DFT results

PbBi2Po4 (R-3m), sheet, 2 layers by HISS -> VBM depth below vacuum 5.1 eV
Ca2Ir2Ni (Immm), (100) slab, 4.3 Å thick by PBEsol -> workfunction 3.2 eV
LaB2C (R-3m), C_B⁰ defect, periodic cell with 48 atoms by r2SCAN -> electronic DOS in a window of about ±0.4 eV centered on the Fermi energy 0.268 states/eV per atom
rock-salt YP (Fm-3m), S substituting for P, 1 in 16 by r2SCAN -> lattice parameter a 5.673 Å, doped-site bond distance d_avg, averaged over the 6 nearest neighbours 2.870 Å, ΔV_atom/V_atom -0.465 %
GaAl4As2Sb3 (P1), O_i⁰ defect, periodic cell with 40 atoms by TASK -> calculated largest gap near EF 1.373 eV, calculated energy separation between the highest filled and lowest empty states 0.000 eV
ordered MoSe0.5Te1.5 (C2/m) by vdW-DF-C09 -> formation energy -0.3 eV atom⁻¹
MgHf2In3 (Cmmm) by rev-vdW-DF2 -> electronic DOS in a window of about ±0.4 eV centered on the Fermi energy 0.382 states/eV per atom
Hf5Si3 (P63/mcm), Be_Si defect, 1 out of 12 by HSE06 -> electronic DOS in a window of about ±0.4 eV centered on the Fermi energy 0.355 states/eV per atom
Zr3Co2PtAl3 (P-62m), (10-10) surface, 18.0 Å film by r2SCAN -> workfunction 3.8 eV
Pd4AuIn3 (P4/mmm), Au_In⁰ defect (site 2 of 3), periodic cell with 32 atoms by r2SCAN+SOC -> electronic DOS in a window of about ±0.4 eV centered on the Fermi energy 0.349 states/eV per atom
Ba4LaSn3O12 (Im-3m), Ge_Sn defect, 1 out of 6 by PBEsol -> electronic DOS in a window of about ±0.4 eV centered on the Fermi energy 0.574 states/eV per atom
Au2SeSO8 (P-4) by r2SCAN (remark: doubtful: the average over energy may be far from the value at the Fermi level itself, and can even change the other way) -> electronic DOS in a window of about ±0.4 eV centered on the Fermi energy 0.439 states/eV per atom
Pb3SnS3Se (R3m) by HSE06 -> calculated largest gap near EF 0.567 eV, calculated energy separation between the highest filled and lowest empty states 0.567 eV
Mg5HgO6 (C2/m) by rev-vdW-DF2 (remark: doubtful: the cell and its end members may not have kept one structure) -> excess enthalpy over a mechanical mixture of P3221 HgO and P3221 MgO 104.4 meV atom⁻¹
HgPbO3 (R-3) by PBEsol -> bulk elastic modulus 105 GPa
Y8Cu3Au3Zn2 (I4/mmm) by HSE06 -> electronic DOS in a window of about ±0.4 eV centered on the Fermi energy 0.515 states/eV per atom
Mo2V2S7Te (P3m1), Va_Mo⁰ defect (6-fold site), 36-atom supercell, referenced to the pure elements by SOGGA (remark: doubtful: it includes the strain energy of another functional's geometry) -> defect formation enthalpy ΔHf 6.7 eV
MgNiP (P63/mmc) by AM05 -> electronic DOS in a window of about ±0.4 eV centered on the Fermi energy 0.477 states/eV per atom
WRh8 (I4/mmm), (110) slab, 11.4 Å thick by r2SCAN -> workfunction 4.8 eV
ordered MoSe0.5S1.5 (Pm), two-dimensional structure, 1L by HSE06+D3 (remark: doubtful) -> VBM depth below vacuum 6.4 eV
Ca5Ag4Zn (P4/mmm), (101) surface, 3.6 Å film by LDA (remark: doubtful: it includes the strain energy of another functional's geometry) -> surface energy γ 0.9 J/m²
SrYAuSe3, thin film exposing the (010) face, slab thickness of about 8 Å, indexed in the ordered cell, Se atoms nearest the surface replaced with Te by r2SCAN -> VBM depth below vacuum 5.3 eV
HfAuIn (I4/mmm), (110) slab, 4.8 Å thick by r2SCAN+SOC -> electronic DOS in a window of about ±0.2 eV centered on the Fermi energy 0.796 states/eV per atom
fcc gold by HSE06 -> electronic DOS in a window of about ±0.4 eV centered on the Fermi energy 0.245 states/eV per atom